Within r²SCAN+rVV10, NaTe2O4Cl in P4/mmm is found to have a net magnetic moment μ of 0.00 μB per atom.
triclinic FeAsO4 in P-1 was studied in r²SCAN+U, where its net magnetic moment μ equals 0.00 μB per atom.
Within r²SCAN, triclinic K4UO5 in P-1 is found to have a net magnetic moment μ of 0.00 μB per atom.
Within r²SCAN+rVV10, chalcopyrite BeSnAs2 is found to have a net magnetic moment μ of 0.00 μB per atom.
tetragonal Al2TeO6 in P4_2/mnm was studied in r²SCAN, where its net magnetic moment μ equals 0.00 μB per atom.
Within r²SCAN+rVV10, monoclinic Ba3HfTi2O9 in Cm is found to have a net magnetic moment μ of 0.00 μB per atom.
trigonal Pd3H2 in P-3m1 was studied in r²SCAN, where its net magnetic moment μ equals 0.00 μB per atom.
Within LDA, tetragonal ZrTi4Te4 in I4/m is found to have a net magnetic moment μ of 0.00 μB per atom.
triclinic PbGeS2 in P1 was studied in r²SCAN+rVV10, where its net magnetic moment μ equals 0.00 μB per atom.
Au2Hg2Pb in I4/mmm was studied in r²SCAN, where its net magnetic moment μ equals 0.00 μB per atom.
Within r²SCAN, cubic Rb2ZrF6 in Fm-3m is found to have a net magnetic moment μ of 0.00 μB per atom.
Within r²SCAN+rVV10, monoclinic TaVO5 in P2_1/c is found to have a net magnetic moment μ of 0.00 μB per atom.
Within r²SCAN+rVV10, monoclinic NbMoO5Cl in P2_1/m is found to have a net magnetic moment μ of 0.00 μB per atom.
Within r²SCAN+rVV10, WSiO5 in Cc is found to have a net magnetic moment μ of 0.00 μB per atom.
Mo2N3 in C2/m was studied in r²SCAN, where its net magnetic moment μ equals 0.00 μB per atom.
trigonal Nb2Bi2N in P-3m1 was studied in r²SCAN, where its net magnetic moment μ equals 0.00 μB per atom.
tetragonal MnNiZn in I4mm was studied in r²SCAN, where its net magnetic moment μ equals 1.44 μB per atom.
Within r²SCAN, rhombohedral Pb3Sb4O13 in R3m is found to have a net magnetic moment μ of 0.00 μB per atom.
Within r²SCAN+rVV10, Ba2PCl in Fd-3m is found to have a net magnetic moment μ of 0.00 μB per atom.
monoclinic PbGeS3 in P2_1/c was studied in r²SCAN+rVV10, where its net magnetic moment μ equals 0.00 μB per atom.
monoclinic Tl2Si4O9 in C2 was studied in r²SCAN+rVV10, where its net magnetic moment μ equals 0.00 μB per atom.
tetragonal Ni2Pa3B2N3 in I4/mmm was studied in r²SCAN (remark: the magnetic order is undecided), where its net magnetic moment μ equals 0.07 μB per atom.
tetragonal K2Au2ZrTe4 in P4_2/mcm was studied in r²SCAN+rVV10, where its net magnetic moment μ equals 0.00 μB per atom.
BaTaN2 in P4/nmm was studied in PBE, where its net magnetic moment μ equals 0.00 μB per atom.